Within rev-vdW-DF2, rhombohedral C5N4 in R3c, #161 (+1% biaxial strain in the (11-20) plane) is found to have an optical transition energy (median) of 7.929 eV, an E(ε) − E(0) of 0.004 meV/atom and an average in-plane stress (σxx + σyy)/2 (tensile > 0) of 0.258 GPa. ZnInAsSe in R3m (+3% biaxial strain in the (0001) plane) was studied in PBEsol, where its optical transition energy (median) equals 3.074 eV, its E(ε) − E(0) equals 15.30 meV/atom and its average in-plane stress (σxx + σyy)/2 (tensile > 0) equals 3.135 GPa. Within revTPSS, rhombohedral double perovskite Ba2BiTaO6 is found to have an optical transition energy (median) of 6.473 eV. monoclinic AgGaSO in Pc, #7 (P1 order with 50% unlike pairs) was studied in evGW@r²SCAN, where its optical transition energy (median) equals 7.694 eV.